According to HSE03, a sheet of BiSb3Se6 has a VBM depth below vacuum of 5.73 eV.